First-principles data

| compound | space group | system | theory | remark | result |
|---|---|---|---|---|---|
| the aqueous cleavage of the Si-O bond of SiH(OSiH3)2-OSiH3 (a cluster model of hydrogen silsesquioxane) by HF with H3O⁺ | - | 3 further explicit waters, etchant at 1 mol/L, its parts already together, associative path | PBE0-D3(BJ)/SMD//B3LYP-D4 | this method missed its lab check | Gibbs free energy of activation ΔG‡ at 25 °C for the greatest climb from the reactants or any previously reached minimum 80.3 kJ mol⁻¹; log10 of the reaction rate per bond in 1/s from the Eyring equation at 25 °C with the preassociated etchant complex at 1 M -1.3 |
| Ru grown pseudomorphically on clean WC(0001) with W termination | - | 2 monolayers | r2SCAN+rVV10 | - | work function 4.60 eV; shortest distance between the first layer and substrate W atoms 2.73 Å; first-layer Bader charge per atom -0.20 e; absolute Hirshfeld spin moment per atom of the top layer 0.00 Bohr magnetons; d-band center of the topmost atomic layer (EF = 0) -1.35 eV |
| single Mn adatom on clean TiN(100) | - | unreacted with the surface | PBEsol | the same calculation in r2SCAN+rVV10 missed its lab check | adatom binding energy Eb, free-atom reference (positive = bound) 1.85 eV |
| p(2×2)-O/Ir(111) (0.25 ML, fcc hollow) | - | N atom (bonded to N, and to Ir of the surface) of intact adsorbed N2O, coverage 0.98 per nm² | r2SCAN ΔSCF on r2SCAN+rVV10 geometries | not checked against measurements; at best metastable, as a reacted form is lower | ΔBE(N 1s) relative to N-bonded N in N2O gas, after adding the adsorbate-free surface work function Φ -2.11 eV; initial-state N 1s CLS vs N bonded to N in N2O(g), with the adsorbate-free surface work function Φ added 1.93 eV; final-state effect on the nitrogen 1s core-level shift from nitrogen bonded to another N atom in an isolated N2O molecule after vacuum-level alignment with the adsorbate-free surface's work function -4.04 eV |
| the gas-phase dissociative ionization e⁻ + GeCl2(NHMe2) → GeCl2 + HNMe2⁺ + 2 e⁻ | - | - | ωB97M-V//ωB97X-D3(BJ) | not checked against measurements | thermodynamic threshold energy at 0 K 9.33 eV |
| slab model of the orthorhombic Pca21 HfO2 (011) surface (free-standing, 8 cation layers) | - | polar axis c, with 1 × (OH⁻ added on the positive face and H⁺ added on the negative face) per 37 Å² cell | r2SCAN+rVV10 | not checked against measurements | vertical distance from cation layer 1 to cation layer 2, counted from the surface with positive bound charge 1.382 Å; vertical distance from cation layer 2 to cation layer 3, counted from the surface with positive bound charge 1.969 Å; vertical distance from cation layer 3 to cation layer 4, counted from the surface with positive bound charge 1.720 Å; vertical distance from cation layer 4 to cation layer 5, counted from the surface with positive bound charge 1.822 Å; vertical distance from cation layer 5 to cation layer 6, counted from the surface with positive bound charge 1.737 Å; vertical distance from cation layer 6 to cation layer 7, counted from the surface with positive bound charge 1.861 Å |
| HCP Os (0001)/BCC W (110) heterostructure | - | listed from the bottom up, matched at 15:14 surface cells, strained by up to 1%, each crystal's close-packed rows turned from the last one's by 11° | r²SCAN | an idealized interface | Bader charge transfer per unit area, bottom Os (positive when this Os donates electrons) -3.7 e/nm²; Bader charge per area on the upper W (positive = electron loss) 3.7 e/nm² |
| polar orthorhombic Hf0.5Zr0.5O2 (space group 29) with cation-site Ca at 3.12% and compensating O vacancies on 1.56% of the O sublattice | - | stress-free, one quasi-random Zr16Hf15CaO63 cell, uniform polarization reversal with the polar and spacer layers swapping roles | r²SCAN | not checked against measurements; another path to the same state is lower | energy barrier for polarization reversal 78.1 meV per formula unit |
| extra aluminum atom in CH2-bridged organosilicate glass (SiCOH) with a CH2 bridge fraction of 0.25 | - | charge +1, mean over cells | r2SCAN+rVV10 on r2SCAN geometries | not checked against measurements; the glass is a bond-switching model; an electronic state is unsure | migration barrier over 10 Å from the lowest-energy site 3.33 eV |
| CH3CCHCH* -> CH2CCHCH* + H* on PtSi(011) with Si termination, in the b < a < c setting | - | - | harmonic transition-state theory on RPBE//rev-vdW-DF2 | - | log10 kf(200 °C) in s⁻¹ 0.4; log10 kf(300 °C) in s⁻¹ 2.5; log10 kf(400 °C) in s⁻¹ 4.0; log10 of the reverse rate coefficient in s⁻¹ per surface site at 300 °C, for unit coverages of the reacting species -0.4 |
| dissociative electron capture by gaseous RuOBr4 to give RuOBr3⁻ and atomic bromine | - | - | ωB97M-V//ωB97X-D3(BJ) | not checked against measurements; unsure, as CCSD(T) disagrees | thermodynamic threshold energy at 0 K -3.16 eV |
| clean Mo(110) surface | - | reaction Mo(NMe2)4 → Mo(NMe2)3* + NMe2* (Mo(NMe2)4 = tetrakis(dimethylamido)molybdenum) at a full inhibitor layer of butanethiol (bound by BuSH → C4H9S* + ½ H2; 5.9 per nm²), 1.54 nm² cell, gas at 10 Pa | transition-state theory on rev-vdW-DF2//r2SCAN+rVV10 | not checked against measurements; a surface atom is drawn up, over an unknown barrier; from a constrained structure, not a true saddle; the final products' energy is unknown; with estimated vibrations | base-10 logarithm of the per-site net rate in s⁻¹ at 150 °C, assuming no competing reactions -91.7; base-10 logarithm of the per-site net rate in s⁻¹ at 250 °C, assuming no competing reactions -75.2; base-10 logarithm of the per-site net rate in s⁻¹ at 350 °C, assuming no competing reactions -64.0 |
| A-type La2O3 | - | missing lanthanum atom, charge -3, atom: O with 3 La at 2.29 to 2.32 Å, 2.5 Å from the defect | r²SCAN | - | net Bader charge on O in the ground state -1.33 e; O Bader charge variation ΔQ with respect to the perfect lattice 0.03 e |
| the reaction CH3NC(CH2)NCH2* + O* → CH3NC(CH2)NCH* + OH* on Ru(10-11) | - | - | rev-vdW-DF2 | - | breaking C-H bond distance at the TS 1.60 Å; H-O separation at the saddle point for the nascent bond 1.32 Å; ν‡ (magnitude of the imaginary frequency, fixed slab) 1553 cm-1; total net Bader charge of the adsorbed species in the TS geometry -1.64 e; change in forward activation energy on including zero-point energy -0.17 eV |
| MgO in the rock-salt structure with Be occupying 2 of the 16 Mg sites in the cell | - | one quasi-random cell, (001) film at +2% biaxial strain, space group P1, pseudocubic axes a ≤ b | LDA | not checked against measurements; includes local shifts around the defects | mean polar off-centring of magnesium along the a axis 0.032 Å; average Mg polar off-centering along b 0.017 Å; average polar displacement of Mg along c 0.021 Å; ionic polarization P_ion (nominal charges) 19.7 μC cm⁻² |
| hexafluoroacetylacetone (enol) adsorbed on hydroxylated bixbyite Y2O3(111), with 3.1 bridging OH per nm² | - | coverage 0.52 per nm², reacted: split into C5HO2F6 (on Y) and H (on O), 1 O-H bond opened | r2SCAN+rVV10 | not checked against measurements; other products may be lower | energy change on reactive adsorption of the gas-phase molecule (negative if exothermic) -3.04 eV |
| 5-layer stack of MoS2 in AbA CaC BcB CaC AbA stacking | - | sites lettered from the bottom, anions in capitals | rev-vdW-DF2 | not checked against measurements | interlayer spacing between layers 1 and 2 from the bottom (nearest atomic planes) 3.019 Å; interlayer spacing between layers 2 and 3 from the bottom (nearest atomic planes) 3.018 Å; interlayer spacing between layers 3 and 4 from the bottom (nearest atomic planes) 3.018 Å; interlayer spacing between layers 4 and 5 from the bottom (nearest atomic planes) 3.019 Å |
| RuAl(110) (clean surface) | - | F atom (bonded to Ta; F-Ta 1.88 Å) of intact adsorbed TaF5, coverage 1.00 per nm² | r2SCAN on r2SCAN+rVV10 geometries | a charge-transfer final state, so the main line may lie higher | F Bader charge (core-hole state, incl. hole charge) 0.03 e; extra electrons in the adsorbate's Bader volumes with the core hole relative to the ground state (overestimate of charge transfer) 0.76 |
| CH3CH2CH2C* dissociation to CH3CH2CHC* + H* on the CoSi(100) surface exposing both Co and Si | - | - | optB88-vdW//rev-vdW-DF2 | the same calculation in rev-vdW-DF2 missed its lab check | activation energy from the adsorbed reactant 0.81 eV |
| an isolated pair of neutral Rh and Re atoms | - | lowest electronic state found, spin-unrestricted | scalar-relativistic CCSD(T) | unlike r2SCAN's | net number of unpaired electrons at 1.8 Å 2 |
| Ni2Si(102) slab | #62 | outer planes as cut: Si/Si/Si/Ni at depths of 0.0/0.1/0.2/0.4 Å, axes: 5.0 × 3.7 × 7.0 Å | RPBE//rev-vdW-DF2 | not checked against measurements | γ_surf (at mid-range chemical potentials) 1.80 J/m² |
| hydroxylated monoclinic ZrO2 (-111) surface with a bridging OH density of 4.5 nm⁻² | - | methoxo(methyl)bis(methylcyclopentadienyl)hafnium adsorbed, 1.33 nm² cell, gas at 10 Pa | transition-state theory on optB88-vdW//r2SCAN+rVV10 | not checked against measurements; includes a rearrangement of the surface | log10 of the fractional coverage of physisorbed or chemisorbed intact molecules in equilibrium with the gas at 250 °C, not counting reactions -3.3 |
| 2D Ga2Se3 monolayer of the α-In2Se3 structure type | - | at +1% biaxial strain, relaxed from a polar start, fourfold metal below and sixfold above | LDA | not checked against measurements | theoretical VBM–CBM gap 0.93 eV |
| gas-phase reaction SnEt4 + H2S → SnEt3(SH) + C2H6 | - | - | r2SCAN-D4//PBE0-D3(BJ) | not checked against measurements | reaction enthalpy change, ΔH_rxn (298 K) -102.0 kJ mol⁻¹ |
| isolated neutral Na–P diatomic system | - | lowest electronic state found, head-on collision, by centre-of-mass energy | scalar-relativistic CCSD(T) | not checked against measurements | internuclear separation at closest approach for E = 1000 eV 0.363 Å; internuclear separation at closest approach for E = 3000 eV 0.2232 Å |
| YAl3N4 | #8 | interstitial cobalt atom, an ordered alloy, with the pure elements as reservoirs | rev-vdW-DF2 with HSE06 band edges | a lower state may be missing; not checked against measurements | defect formation energy with EF halfway between the VBM and CBM 2.68 eV; defect charge state q (EF at midgap) 1 e |
| IrAl | #221 | randomly located aluminum vacancy defects (V_Al), 6.1 per 100 lattice sites, or 12% of the Al sites, atoms at rest, averaged over directions | LDA + Kubo-Greenwood on PBEsol geometries | not checked against measurements; over 15% unsure, as the sampled cells differ; spin-orbit coupling, which is left out, would probably raise it | residual (zero-temperature) resistivity 19.1 μΩ-cm; residual resistivity per unit defect concentration 3.1 μΩ cm per % of sites |
| wurtzite GaN alloyed with Mg and Ta at 33.3% and 16.7% of the cation sites, respectively | - | stress-free, one quasi-random Ga24Mg16Ta8N48 cell | LDA | not checked against measurements | piezoelectric coupling coefficient kt^2 15.0 % |
| pristine Ru(0001) against a methylated amorphous SiO2 model of SiOCH bearing 2.8 Si-CH3 and 1.4 OH groups per nm² | - | initial uptake of tricarbonyl(1,3-cyclohexadiene)ruthenium after the inhibitor acetic acid (100 Pa; a full layer wherever it stays), precursor at 10 Pa | transition-state theory on rev-vdW-DF2//r2SCAN+rVV10 (no better than guessing on published processes) | this method missed its lab check on sticking probabilities; first steps on ideal surfaces, not a film's selectivity; one patch of a glass that a learned potential made; the slab may have a lower form; this approach missed its lab check on selectivity; uptake on Ru(0001) is rough; uptake on SiOCH may be too high | log10 uptake rate on Ru(0001) minus log10 uptake rate on SiOCH at 150 °C -13.9; log10 uptake rate on Ru(0001) minus log10 uptake rate on SiOCH at 250 °C -11.9; log10 uptake rate on Ru(0001) minus log10 uptake rate on SiOCH at 350 °C -10.5 |
| amorphous Al2O3 with 7.2 OH/nm² | - | (diethylamino)trimethylsilane adsorbed, 1.11 nm² cell | r2SCAN+rVV10 | one patch of a glass that a learned potential made; the slab has a lower form | change in the surface-normal dipole moment per cell on adsorption, positive if its positive end is on the vacuum side 0.27 e Å; zero-point vibrational energy correction to E_ads 0.05 eV; adsorption entropy ΔS_ads at 250 °C and 1 bar, harmonic approximation -208 J/(mol K) |
| gas-phase dissociative ionization e⁻ + Ta(NtBu)(OH)3 → Ta(OH)3⁺ + NtBu + 2 e⁻ | - | - | B2GP-PLYP-D3(BJ)//ωB97X-D3(BJ) | not checked against measurements | thermodynamic threshold energy at 0 K 12.38 eV |
| anatase TiO2 | I41/amd | Cu on Ti's site, charge +1, spin 2, about Cs symmetry, nucleus: O with 2 Ti at 1.92 Å and 1 Cu at 1.96 Å, 1.96 Å from the atom with the most spin | HSE06 | a lower, rearranged state exists | isotropic ¹⁷O HFCC -13.8 MHz; ¹⁷O anisotropic HFCC A_aniso (A∥ = A_iso + 2A_aniso) -9.73 MHz; net spin within the atom's Voronoi cell 0.231 electrons; Ns↑ − Ns↓ in the atom's PAW sphere 0.008 electrons; site-projected net spin of p character (PAW sphere) 0.197 electrons |